DFT results

## delta′-SrSiO3, H replacing O (site 3 of 6), 1 out of 24
r²SCAN results
net spin magnetisation per cell: 1 Bohr magnetons
highest spin moment of any atom: 0.098 Bohr magnetons

## Mg2ZrSnO6 (space group R3), neutral Mg vacancy (site 1 of 2), 40-atom cell
EV93 results
net spin magnetisation per cell: 2 Bohr magnetons
highest spin moment of any atom: 0.241 Bohr magnetons

## Ba2VN3 (space group #63), S replacing N (6-fold site), 1 out of 18
TASK results
net spin magnetisation per cell: 1 Bohr magnetons
highest spin moment of any atom: 0.378 Bohr magnetons

## SrBi2O4 (space group #12), Na replacing Sr, 1 out of 4
r2SCAN+D3(BJ)-ATM results
net spin magnetisation per cell: 1 Bohr magnetons
highest spin moment of any atom: 0.438 Bohr magnetons

## In6AlP7 (space group C2), Pb substituting for In (site 3 of 3), 1 in 12
r²SCAN results
net spin magnetisation per cell: 0.926 Bohr magnetons
highest spin moment of any atom: 0.131 Bohr magnetons

## ZrMo2O8 (space group #15), Ta replacing Mo, 1 out of 8
r2SCAN+rVV10 results
net spin magnetisation per cell: 1 Bohr magnetons
highest spin moment of any atom: 0.687 Bohr magnetons

## TlCdCl3 (space group #74), Hg replacing Tl, 1 out of 6
LDA results
net spin magnetisation per cell: 0.948 Bohr magnetons
highest spin moment of any atom: 0.318 Bohr magnetons

## CuAlTe2, neutral Cu vacancy in a sheet, 36-site supercell
PBEsol results
remark: doubtful
net spin magnetisation per cell: 0.984 Bohr magnetons

## KNaC2 (space group #62), Sr replacing K, 1 out of 8
r²SCAN results
net spin magnetisation per cell: 1 Bohr magnetons
highest spin moment of any atom: 0.113 Bohr magnetons

## Sr3CaF8 (space group I4/mmm), Bi substituting for Ca, 1 in 4
r2SCAN+D4 results
net spin magnetisation per cell: 1 Bohr magnetons
highest spin moment of any atom: 0.341 Bohr magnetons

## SnGe2Si3N8 (space group #6), neutral N vacancy (site 6 of 8), 28-site supercell
revTPSS results
remark: doubtful
net spin magnetisation per cell: 0.492 Bohr magnetons
highest spin moment of any atom: 0.065 Bohr magnetons

## Rh2O3(II)-type Al2O3, Mo replacing Al, dopant: Mo, 12.5%
r²SCAN results
net spin magnetisation per cell: 3 Bohr magnetons